Computed values

| compound | system | method | remark | result |
|---|---|---|---|---|
| He–Ga pair (neutral atoms, isolated) | lowest electronic state found, classical scattering, repulsive part of the potential, He projectile on a stationary Ga target, lab-frame energy | scalar-relativistic r2SCAN | not checked against measurements | Sn at 106 eV 14.2 eV Å²; Sn at 317 eV 19.8 eV Å²; Sn at 1057 eV 25.4 eV Å²; Sn at 3172 eV 27.7 eV Å² |
| Na–La pair (neutral atoms, isolated) | lowest electronic state found, classical scattering, repulsive part of the potential, La projectile on a stationary Na target, lab-frame energy | scalar-relativistic r2SCAN | not checked against measurements | Sn at 704 eV 671 eV Å²; Sn at 2113 eV 1140 eV Å²; Sn at 7042 eV 1920 eV Å²; Sn at 21126 eV 2710 eV Å² |
| Hf–Pt pair (neutral atoms, isolated) | lowest electronic state found, classical scattering, repulsive part of the potential, Pt projectile on a stationary Hf target, lab-frame energy | scalar-relativistic r2SCAN | not checked against measurements | Sn at 209 eV 538 eV Å²; Sn at 628 eV 1110 eV Å²; Sn at 2093 eV 2250 eV Å²; Sn at 6279 eV 4010 eV Å² |
| Al–Cr pair (neutral atoms, isolated) | lowest electronic state found, classical scattering, repulsive part of the potential, Cr projectile on a stationary Al target, lab-frame energy | scalar-relativistic r2SCAN | not checked against measurements | Sn at 293 eV 400 eV Å²; Sn at 878 eV 688 eV Å²; Sn at 2927 eV 1030 eV Å²; Sn at 8781 eV 1400 eV Å² |
| an isolated pair of neutral Na and Ge atoms | lowest electronic state found, classical scattering by the repulsive part of the potential, Ge striking Na at rest, by laboratory energy | scalar-relativistic r2SCAN | not checked against measurements | Sn at 416 eV 435 eV Å²; Sn at 1248 eV 776 eV Å²; Sn at 4159 eV 1240 eV Å²; Sn at 12478 eV 1690 eV Å² |
| Mg–W pair (neutral atoms, isolated) | lowest electronic state found, classical scattering, repulsive part of the potential, W projectile on a stationary Mg target, lab-frame energy | scalar-relativistic r2SCAN | not checked against measurements | Sn at 856 eV 679 eV Å²; Sn at 2569 eV 1200 eV Å²; Sn at 8564 eV 2030 eV Å²; Sn at 25692 eV 3070 eV Å² |
| Mn–Pt pair (neutral atoms, isolated) | lowest electronic state found, classical scattering, repulsive part of the potential, Mn projectile on a stationary Pt target, lab-frame energy | scalar-relativistic r2SCAN | not checked against measurements | Sn at 128 eV 183 eV Å²; Sn at 384 eV 357 eV Å²; Sn at 1282 eV 691 eV Å²; Sn at 3845 eV 1150 eV Å² |
| isolated neutral Rh–Rh diatomic system | lowest electronic state found, classical scattering by the repulsive part of the potential, Rh striking Rh at rest, by laboratory energy | scalar-relativistic r2SCAN | not checked against measurements | Sn at 200 eV 457 eV Å²; Sn at 600 eV 912 eV Å²; Sn at 2000 eV 1800 eV Å²; Sn at 6000 eV 2980 eV Å² |
| F–Cs pair (neutral atoms, isolated) | lowest electronic state found, classical scattering, repulsive part of the potential, F projectile on a stationary Cs target, lab-frame energy | scalar-relativistic r2SCAN | not checked against measurements | Sn at 114 eV 82.0 eV Å²; Sn at 343 eV 153 eV Å²; Sn at 1143 eV 250 eV Å²; Sn at 3429 eV 348 eV Å² |
| Co–Au pair (neutral atoms, isolated) | lowest electronic state found, classical scattering, repulsive part of the potential, Au projectile on a stationary Co target, lab-frame energy | scalar-relativistic r2SCAN | not checked against measurements | Sn at 434 eV 676 eV Å²; Sn at 1303 eV 1300 eV Å²; Sn at 4342 eV 2480 eV Å²; Sn at 13027 eV 4180 eV Å² |
| an isolated pair of neutral Cd and Cs atoms | lowest electronic state found, classical scattering by the repulsive part of the potential, Cs striking Cd at rest, by laboratory energy | scalar-relativistic r2SCAN | not checked against measurements | Sn at 218 eV 619 eV Å²; Sn at 655 eV 1190 eV Å²; Sn at 2182 eV 2260 eV Å²; Sn at 6547 eV 3630 eV Å² |
| P–Cu pair (neutral atoms, isolated) | lowest electronic state found, classical scattering, repulsive part of the potential, P projectile on a stationary Cu target, lab-frame energy | scalar-relativistic r2SCAN | not checked against measurements | Sn at 149 eV 189 eV Å²; Sn at 446 eV 346 eV Å²; Sn at 1487 eV 597 eV Å²; Sn at 4462 eV 837 eV Å² |
| an isolated pair of neutral Ga and Hf atoms | lowest electronic state found, classical scattering by the repulsive part of the potential, Ga striking Hf at rest, by laboratory energy | scalar-relativistic r2SCAN | not checked against measurements | Sn at 139 eV 251 eV Å²; Sn at 417 eV 479 eV Å²; Sn at 1391 eV 910 eV Å²; Sn at 4172 eV 1540 eV Å² |
| an isolated pair of neutral Sc and Sn atoms | lowest electronic state found, classical scattering by the repulsive part of the potential, Sn striking Sc at rest, by laboratory energy | scalar-relativistic r2SCAN | not checked against measurements | Sn at 364 eV 674 eV Å²; Sn at 1092 eV 1200 eV Å²; Sn at 3641 eV 2070 eV Å²; Sn at 10922 eV 3140 eV Å² |
| Al–Se pair (neutral atoms, isolated) | lowest electronic state found, classical scattering, repulsive part of the potential, Se projectile on a stationary Al target, lab-frame energy | scalar-relativistic r2SCAN | not checked against measurements | Sn at 393 eV 493 eV Å²; Sn at 1178 eV 844 eV Å² |
| V–Hf pair (neutral atoms, isolated) | lowest electronic state found, classical scattering, repulsive part of the potential, Hf projectile on a stationary V target, lab-frame energy | scalar-relativistic r2SCAN | not checked against measurements | Sn at 450 eV 606 eV Å²; Sn at 1351 eV 1190 eV Å²; Sn at 4504 eV 2280 eV Å²; Sn at 13511 eV 3700 eV Å² |
| an isolated pair of neutral He and Lu atoms | lowest electronic state found, classical scattering by the repulsive part of the potential, He striking Lu at rest, by laboratory energy | scalar-relativistic r2SCAN | not checked against measurements | Sn at 102 eV 7.68 eV Å²; Sn at 307 eV 11.8 eV Å²; Sn at 1023 eV 16.9 eV Å²; Sn at 3069 eV 20.5 eV Å² |
| F–Rb pair (neutral atoms, isolated) | lowest electronic state found, classical scattering, repulsive part of the potential, Rb projectile on a stationary F target, lab-frame energy | scalar-relativistic r2SCAN | not checked against measurements | Sn at 550 eV 452 eV Å²; Sn at 1650 eV 816 eV Å²; Sn at 5499 eV 1330 eV Å²; Sn at 16496 eV 1780 eV Å² |
| Ir–Pt pair (neutral atoms, isolated) | lowest electronic state found, classical scattering, repulsive part of the potential, Pt projectile on a stationary Ir target, lab-frame energy | scalar-relativistic r2SCAN | not checked against measurements | Sn at 201 eV 544 eV Å²; Sn at 604 eV 1120 eV Å²; Sn at 2015 eV 2270 eV Å²; Sn at 6045 eV 4010 eV Å² |
| Sb–Hg pair (neutral atoms, isolated) | lowest electronic state found, classical scattering, repulsive part of the potential, Sb projectile on a stationary Hg target, lab-frame energy | scalar-relativistic r2SCAN | not checked against measurements | Sn at 161 eV 443 eV Å²; Sn at 482 eV 883 eV Å²; Sn at 1607 eV 1710 eV Å²; Sn at 4821 eV 2870 eV Å² |
| Ne–In pair (neutral atoms, isolated) | lowest electronic state found, classical scattering, repulsive part of the potential, In projectile on a stationary Ne target, lab-frame energy | scalar-relativistic r2SCAN | not checked against measurements | Sn at 669 eV 588 eV Å²; Sn at 2007 eV 1040 eV Å²; Sn at 6690 eV 1690 eV Å²; Sn at 20069 eV 2380 eV Å² |
| B–K pair (neutral atoms, isolated) | lowest electronic state found, classical scattering, repulsive part of the potential, B projectile on a stationary K target, lab-frame energy | scalar-relativistic r2SCAN | not checked against measurements | Sn at 128 eV 89.0 eV Å²; Sn at 383 eV 135 eV Å²; Sn at 1276 eV 175 eV Å²; Sn at 3829 eV 195 eV Å² |
| Xe–Au pair (neutral atoms, isolated) | lowest electronic state found, classical scattering, repulsive part of the potential, Au projectile on a stationary Xe target, lab-frame energy | scalar-relativistic r2SCAN | not checked against measurements | Sn at 250 eV 708 eV Å²; Sn at 750 eV 1410 eV Å²; Sn at 2500 eV 2760 eV Å²; Sn at 7501 eV 4620 eV Å² |
| Al–S pair (neutral atoms, isolated) | lowest electronic state found, classical scattering, repulsive part of the potential, Al projectile on a stationary S target, lab-frame energy | scalar-relativistic r2SCAN | not checked against measurements | Sn at 184 eV 261 eV Å²; Sn at 552 eV 413 eV Å²; Sn at 1842 eV 637 eV Å²; Sn at 5525 eV 767 eV Å² |